Simulation summary

* amorphous SiO2 with 1.4 free OH per nm², reaction Si* + CH3SH(g) → Si(SCH3)* + H* (on O) at a top Si atom (originally bonded to 4 O), 1.45 nm² cell: rev-vdW-DF2//r²SCAN+rVV10 (remark: not checked against measurements; a state may be metastable; another Si also takes a fifth neighbour, which the equation doesn't show; one patch of a glass that a learned potential made; the site is in a strained three-membered ring; the surface is metastable, as it has a lower form) reaction energy of the ligand's uptake -1.12 eV
* monoclinic HfO2 (space group P21/c), Sn on Hf's site next to interstitial Cu, charge 0, spin 1/2, about C1 symmetry, nucleus: O with 1 Cu at 2.03 Å and 3 Hf at 2.12 to 2.18 Å, 2.58 Å from the atom with the most spin: DD-PBE0 on HSE06 geometries (remark: this charge is never the stable one) isotropic ¹⁷O hyperfine coupling a -103 MHz, axial ¹⁷O hyperfine coupling b (A∥ = a + 2b) -13.0 MHz, quadrupole coupling eQVzz/h of ¹⁷O -2.36 MHz, net spin on the atom (in its Voronoi cell) 0.094 electrons